Simulation summary

Task: estimate the HSE06 on r2SCAN+rVV10 geometries result for tetragonal (P42/nmc) Hf0.5Zr0.5O2 with Sm on 6.25% of the cation sites and compensating vacancies on 1.56% of the O sites (stress-free, one quasi-random Hf15Zr15Sm2O63 cell) (remark: the same calculation in r2SCAN+rVV10 missed its lab check; the tetragonal cell is distorted, and is tetragonal only on average).
Answer: E − E_Pca2_1 16.3 meV per formula unit

Task: estimate the B3LYP-D4/C-PCM result for the aqueous cleavage of the Al-N bond of [Al(OH)3-NH2]⁻ (a cluster model of AlN in an alkali) by H3PO4 (3 further explicit waters, etchant at 1 mol/L, a path on which the metal first binds the new group) (remark: this method missed its lab check; the metal has fewer neighbors than in many solids, so may react far more easily than its film; the metal may hold too few waters; ωB97M-V's barriers on metals are below measured ones).
Answer: Gibbs free energy increase at 25 °C between the two points that define the ωB97M-V barrier 21.5 kJ mol⁻¹

Task: estimate the r²SCAN result for Nb on Hf's site next to interstitial H in monoclinic HfO2 (space group P21/c) (charge 0, C1 symmetry, local vibrational mode: the 2nd highest of 3).
Answer: harm. freq. 1238 cm^-1 and ω_harm (defect H → D) 901 cm^-1

Task: estimate the r²SCAN result for Ru on Rh's site in RhAl (space group Pm-3m).
Answer: ΔV_rel, 216-site supercell -0.6 Å^3, shortest defect–Al distance 2.56 Å and Bader charge on the Ru point-defect atom -2.42 e